First-principles data

formula; space group; theory; result
intermetallic Ti4RhIr3; I4/mmm; r²SCAN; "electric field gradient Vzz at Ti 0.53 ×10²¹ V/m²; η of the EFG at Ti 0.29; magnitude of CQ(Ti) 3.19 MHz; frequency of the uppermost Ti NQR line 0.678 MHz; electric field gradient Vzz at Rh 5.51 ×10²¹ V/m²; η of the EFG at Rh 0.00"
lithium uranium hafnium selenide Li2UHf2Se6; C2/m; r²SCAN; "electric field gradient Vzz at Li 0.03 ×10²¹ V/m²; electric field gradient Vzz at Hf -4.85 ×10²¹ V/m²; η of the EFG at Hf 0.41; magnitude of CQ(Hf) 395 MHz; frequency of the uppermost Hf NQR line 83.2 MHz"
intermetallic CaMgAu2Zn2; P-3m1; r²SCAN; "electric field gradient Vzz at Ca -1.01 ×10²¹ V/m²; η of the EFG at Ca 0.00; magnitude of CQ(Ca) 0.997 MHz; frequency of the uppermost Ca NQR line 0.214 MHz; electric field gradient Vzz at Mg 0.40 ×10²¹ V/m²; η of the EFG at Mg 0.00"
yttrium ruthenium germanide Y3Ru2Ge; P4/mmm; r²SCAN; "electric field gradient Vzz at Ru 2.78 ×10²¹ V/m²; η of the EFG at Ru 0.00; magnitude of CQ(Ru) 30.9 MHz; frequency of the uppermost Ru NQR line 9.27 MHz; electric field gradient Vzz at Ge -0.89 ×10²¹ V/m²; η of the EFG at Ge 0.00"